First-principles data

[r2SCAN ΔSCF on r2SCAN+rVV10 geometries] adsorbate-free W (110) facet, surface W atom (bonded to H and 10 W, and to I of the adsorbate; 0.1 Å above the adsorbate-free surface's top heavy atom) beside reacted HI (split into I (on W) and H (on W)), surface coverage 0.88 nm⁻² (remark: its lab check passed, but had no case like this; other products may be lower): E_B(W 4f7/2) (E_F = 0, calibrated to one experimental line) = 31.35 eV, XPS chemical shift of W 4f7/2 from the substrate component = -0.04 eV, W 4f7/2 initial-state shift vs. the substrate line = 0.14 eV, relaxation contribution to the W 4f7/2 chemical shift with respect to the substrate peak = -0.18 eV